Calculated properties

Compound; Symmetry; System; Functional; Remark; Electron affinity χ [eV]
O12 V6 W1(101̄1) surface; R3̄; 11.2 Å thick film; HSE06; doubtful; 3.6
Ag1 S2 Y1(001) surface; P4̄2₁m; 4.1 Å thick film; HSE06; -; 3.1
Ba1 Bi1 Cu1 Se3(010) surface; P2₁/m; 10.4 Å thick film; AM05; -; 3.0
Al1 As2 Ga5 P4(010) surface; Cm; 5.8 Å thick film; HSE06; -; 4.8